* KV3Sb5 (P6/mmm): optB88-vdW density of states within about 0.4 eV of the Fermi level 0.625 states/eV per atom